Computed values

- Ag$_2$ZnSiTe$_4$ [I$\bar{4}$2m], gap: HSE06, wavelength: 270, period: 100, width: 30, height: 150: Meep, on r²SCAN with the gap of HSE06 wire-grid extinction ratio at 270 nm 48.9 dB, wire-grid transmittance at 270 nm 45 %